monoclinic hafnium oxide, aluminum-hydrogen pair (Al_{Hf}–H_{i}), net magnetization 1 μB (q = +1), 0 μB (q = 0) | HISS + one-dimensional multiphonon theory with HSE06 coupling (remark: the same atoms are lower as another defect; the host also self-traps holes; such values missed their lab check badly, and real capture can be far faster) | direct nonradiative multiphonon hole capture cross section at T = 300 K, initial charge state 0: 3.3e-15 cm²